PET-OMat-S (machine-learned potential) run on rhombohedral Sn2SiGe2 [#160], at a pressure of 4 GPa finished: lowest optical-branch frequency at the BZ center (negative for an imaginary mode) = 23.40 cm^-1
DFT-PBEsol run on orthorhombic La2Zn3InAl4 [#38] finished: lowest optical-branch frequency at the BZ center (negative for an imaginary mode) = 72.91 cm^-1
DFT-r2SCAN run on AlB2-type calcium disilicide finished: lowest optical-branch frequency at the BZ center (negative for an imaginary mode) = -62.39 cm^-1
AM05 run on β1-Cu3Al [Fm-3m], +2% uniaxial strain along [001] finished: lowest optical-branch frequency at the BZ center (negative for an imaginary mode) = 161.6 cm^-1
DFT-r2SCAN run on GaSn3C3N [Pm] finished: lowest optical-branch frequency at the BZ center (negative for an imaginary mode) = 100.2 cm^-1
rev-vdW-DF2 run on tetragonal CaHfPt2Sn [#119] finished: lowest optical-branch frequency at the BZ center (negative for an imaginary mode) = 74.21 cm^-1
PBEsol+D3 run on PH2F3 [Cmcm], at 0.5 GPa finished: lowest optical-branch frequency at the BZ center (negative for an imaginary mode) = 22.85 cm^-1
DFT-HSE06 run on CaScZn4 [Pmmm] finished: lowest optical-branch frequency at the BZ center (negative for an imaginary mode) = 86.23 cm^-1
DFT-HSE06 run on SrMg2Y [Fm-3m] finished: lowest optical-branch frequency at the BZ center (negative for an imaginary mode) = 118.5 cm^-1
DFT-PBEsol run on trigonal Mg2Zn2SSe3 [#156] finished: lowest optical-branch frequency at the BZ center (negative for an imaginary mode) = 36.58 cm^-1, mean high-frequency relative permittivity = 5.771, static refractive index n(0) averaged over directions = 2.402, double refraction (n_e − n_o) = -0.014
DFT-r2SCAN run on tetragonal Zr8Pt2AgAu [#139], -0.8% equibiaxial strain in (100) finished: lowest optical-branch frequency at the BZ center (negative for an imaginary mode) = 42.58 cm^-1
DFT-r2SCAN run on sphalerite-type cadmium selenide, -1% equibiaxial strain in (110) finished: lowest optical-branch frequency at the BZ center (negative for an imaginary mode) = 164.9 cm^-1
DFT-r2SCAN run on rhombohedral Ga3BP4 [#160], uniaxial strain ε = +2% along [0001] finished: lowest optical-branch frequency at the BZ center (negative for an imaginary mode) = 74.64 cm^-1
DFT-r2SCAN run on TiIrPtAu [Pmmm], on the lattice of TiIrPtNi finished: lowest optical-branch frequency at the BZ center (negative for an imaginary mode) = 134.8 cm^-1
DFT-r2SCAN run on orthorhombic V2Al [#63], +1% equibiaxial strain in (010) finished: lowest optical-branch frequency at the BZ center (negative for an imaginary mode) = 154.6 cm^-1
DFT-r2SCAN run on rhombohedral Ag3AuS2 [#155] finished: lowest optical-branch frequency at the BZ center (negative for an imaginary mode) = 33.33 cm^-1
DFT-HSE06 run on L21 Co2MnSn (remark: doubtful) finished: lowest optical-branch frequency at the BZ center (negative for an imaginary mode) = 154.2 cm^-1
DFT (LDA) run on trigonal NaGeO6I [#149], -3% equibiaxial strain in (0001) finished: lowest optical-branch frequency at the BZ center (negative for an imaginary mode) = 142.2 cm^-1
DFT-PBEsol run on AlTlBi2 [I-42d] finished: lowest optical-branch frequency at the BZ center (negative for an imaginary mode) = 12.97 cm^-1
LC-ωPBE run on cubic Sr4Ga6O12Te [#217] finished: lowest optical-branch frequency at the BZ center (negative for an imaginary mode) = -28.23 cm^-1
DFT-PBEsol run on trigonal Ba3HfZr2O9 [#164], [0001], [11-20] shear strain component = +2.25% finished: lowest optical-branch frequency at the BZ center (negative for an imaginary mode) = 79.95 cm^-1
DFT-r2SCAN run on rhombohedral perovskite lanthanum gallate, +2.4% equibiaxial strain in (0001) finished: lowest optical-branch frequency at the BZ center (negative for an imaginary mode) = 70.99 cm^-1, mean high-frequency relative permittivity = 4.694, static refractive index n(0) averaged over directions = 2.167, double refraction (n_e − n_o) = -0.067
DFT-PBEsol run on rhombohedral YCoH6 [#166] finished: lowest optical-branch frequency at the BZ center (negative for an imaginary mode) = 92.28 cm^-1
PET-OMat-S (machine-learned potential) run on rhombohedral barium bismuthate, +1.6% strain along [0001], no Poisson relaxation finished: lowest optical-branch frequency at the BZ center (negative for an imaginary mode) = -52.38 cm^-1